First-principles data

optB88-vdW//rev-vdW-DF2 run on reaction between adsorbed Al(N(CH3)2)3 and adsorbed RuF5 yielding Al(N(CH3)2)3F and RuF4 adsorbates on aluminum-terminated RuAl(100) (remark: the same calculation in rev-vdW-DF2 missed its lab check; the saddle has no imaginary mode on a rigid slab; further bonds break past the saddle) finished: energy barrier measured from the isolated adsorbed reactants = 0.07 eV
RPBE run on cluster of 2 In atoms on Mo(110), best structure from the search, no reaction with the substrate (remark: the same calculation in r2SCAN+rVV10 missed its lab check) finished: energy gain per atom on clustering of isolated adatoms (positive if clustering is favorable) = 0.07 eV, energy cost of splitting off one atom as an isolated adatom = 0.15 eV, E_bind per atom, free-atom reference (positive = stable) = 2.65 eV
PBEsol on HSE06 geometries run on diamond cubic elemental silicon (Fd-3m), carbon interstitial defect adjacent to a fluorine interstitial defect, charge 0, spin 1/2, about Cs symmetry, nucleus: F with 1 Si at 1.66 Å, part of the defect, 2.7 Å from the atom with the most spin (remark: sensitive to the k-mesh) finished: local spin population from Voronoi analysis = 0.000 electrons
HSE06 run on cubic gallium monophosphide, lithium interstitial defect, at the energy minimum of the migration path (remark: not checked against measurements) finished: Ω_rel for q = +1 with E_F at the valence-band maximum = 8.4 Å³, relaxation volume in charge state +1 with the Fermi level at the conduction band minimum = 5.2 Å³
PBEsol + Boltzmann transport with a constant mean free path run on LaPt (Cmcm), r²SCAN geometry, a < c < b setting (remark: not checked against measurements) finished: orbital magnetoresistance with the field perpendicular to the current (three-axis average, field × mean free path = 100 T nm) = 1.4 %, orbital magnetoresistance with the field perpendicular to the current (three-axis average, field × mean free path = 1000 T nm) = 30 %, longitudinal orbital magnetoresistance Δρ/ρ at Bℓ = 100 T nm, averaged over three axes = 0.68 %, longitudinal orbital magnetoresistance Δρ/ρ at Bℓ = 1000 T nm, averaged over three axes = 16 %
optB88-vdW//r2SCAN+rVV10 run on Pt (111), bare, HfCl4 adsorbed on a full inhibitor layer of ethanol (bound by EtOH → C2H5O* + ½ H2; 4.2 per nm²), less one molecule per cell,, A = 1.67 nm² per cell (remark: not checked against measurements) finished: energy of molecular adsorption, with negative values meaning bound = -1.62 eV
r2SCAN run on amorphous Ga-Zn oxide (Ga:Zn = 1:1), O atom (bonded to 1 Ga and 3 Zn; to 1 Ga and 2 Zn without the defect; 3.40 Å from the defect) at interstitial H (charge -1; as a hydroxyl; nearest metals Zn at 2.5 Å, Ga at 2.6 Å, Zn at 2.6 Å, Zn at 2.6 Å and Zn at 2.6 Å) (remark: not checked against measurements; a learned potential made the glass; it may ionize in a larger cell; metals trap two of the electrons, and in HSE06 such forms are almost never as stable as charge +1; includes a lasting rearrangement of the glass; without the cell's charged background, about 0.2 eV higher per unit of positive charge; with the core hole its sign may differ) finished: O 1s binding energy shift in the initial-state approximation, relative to the O mean in the pristine film = -0.25 eV, initial-state chemical shift of the O 1s XPS binding energy from the same atom's defect-free value = 0.17 eV
transition-state theory on r2SCAN+rVV10 (no better than guessing on published processes) run on bare TiN(100) versus amorphous SiO2 with 4.1 OH per nm², initial uptake of tricarbonyl(cycloheptatriene)molybdenum after the inhibitor butanal (100 Pa; a full layer wherever it stays), precursor at 10 Pa (remark: this method missed its lab check on sticking probabilities; first steps on ideal surfaces, not a film's selectivity; one patch of a glass that a learned potential made; the slab has a lower form; this approach missed its lab check on selectivity; uptake on SiO2 may be too low; uptake on TiN(100) may be too low) finished: log10(rate on TiN(100) / rate on SiO2) at 150 °C = -29.5
HSE06-D3(BJ)//r2SCAN+rVV10 run on amorphous HfO2 with 6.7 OH/nm², reaction [C5H7O2]* + Hf(OtBu)4 → OtBu* + [C5H7O2]Hf(OtBu)3* (Hf(OtBu)4 = tetrakis(tert-butoxo)hafnium) at a full inhibitor layer of acetylacetone (enol) (bound by Hacac + OH* → C5H7O2* + H2O; 3.3 per nm²), less one molecule per cell,, A = 1.19 nm² per cell (remark: not checked against measurements; an unconfirmed saddle; one patch of a glass that a learned potential made) finished: E_TS relative to the separated reactants = 0.96 eV
transition-state theory on r2SCAN+rVV10 run on amorphous TiO2 with 4.1 OH/nm², reaction [C2H3O2]* + HfCl4 → Cl* + [C2H3O2]HfCl3* at a full inhibitor layer of acetic acid (bound by AcOH + OH* → C2H3O2* + H2O; 4.1 per nm²), less one molecule per cell,, 1.46 nm² periodic slab, gas held at 10 Pa (remark: not checked against measurements; one patch of a glass that a learned potential made; with estimated vibrations) finished: log₁₀ of the Arrhenius prefactor for the surface reaction starting from the adsorbed state, in s⁻¹, at 250 °C = 13.1, log10 k_fwd (k_fwd in s⁻¹, adsorbed reactant) at 250 °C = 4.5
PBE0-D3(BJ)//ωB97X-D3(BJ) run on dissociative attachment process e + Ta(O)H2 → O⁻ + TaH2 in the gas phase (remark: not checked against measurements; a ground state's spin is unsure) finished: reaction threshold energy from thermochemistry at 0 K = 6.93 eV
CCSD(T)//ωB97X-D3(BJ) run on gas-phase reaction WOF4 + HI → WOF3I + HF (remark: the same calculation in ωB97M-V missed its lab check on transition metals' reaction enthalpies) finished: ΔH_rxn at 298 K = 33.8 kJ mol⁻¹
transition-state theory on optB88-vdW//r2SCAN+rVV10 run on Cu (111), bare, reaction Hf(NMe2)4 → Hf(NMe2)3* + NMe2* (Hf(NMe2)4 = tetrakis(dimethylamido)hafnium) at a full inhibitor layer of iodoethane (bound by EtI → C2H5* + I*; 2.7 per nm²), less one molecule per cell,, 1.48 nm² periodic slab, gas held at 10 Pa (remark: not checked against measurements; the inhibitors move aside, over an unknown barrier; the product can fall back, so it assumes a further step that takes 1 s; with estimated vibrations) finished: log10 of the net rate per site in s⁻¹ at 150 °C, ignoring competing reactions = -20.6, log10 of the net rate per site in s⁻¹ at 250 °C, ignoring competing reactions = -20.2, log10 of the net rate per site in s⁻¹ at 350 °C, ignoring competing reactions = -19.9
optB86b-vdW run on a 4-layer stack of BN in Ab Bc Ab Ba stacking, sites lettered from the bottom, anions in capitals (remark: not checked against measurements) finished: lattice parameter fixed to that of the isolated monolayer = 2.510 angstrom, binding energy per interface between layers = 25.29 meV/Å^2, potential step (top vacuum minus bottom vacuum) = -3.8 mV, out-of-plane 2D polarization (positive upward) = -0.034 pC/m
PBE0-D3(BJ) run on gaseous SrCp2 finished: interatomic distance between the central strontium atom and the carbon atom of the ligand = 2.783 angstrom, IAO atomic charge at the Sr centre = 1.91 e, Bader charge of the central Sr atom = 1.53 e
HSE06+rVV10 on r2SCAN+rVV10 geometries run on individual Y atom on a free-standing 1H-WS2 membrane with a single-atom W vacancy (remark: not checked against measurements; leaving the opening costs more) finished: out-of-plane migration barrier through the layer, starting at the deepest site = 3.94 eV